Calculated properties

compound, functional, remark, harmonic free energy of adsorption at 10 Pa (200 °C) [eV], harmonic free energy of adsorption at 10 Pa (300 °C) [eV], harmonic free energy of adsorption at 10 Pa (400 °C) [eV]
Al(CH3)2I adsorbed on Al-terminated D023-ZrAl3(110), r2SCAN+rVV10//rev-vdW-DF2, "the same calculation in rev-vdW-DF2 missed its lab check on binding energies; some starts fell apart, so it may be short-lived", -0.19, 0.10, 0.38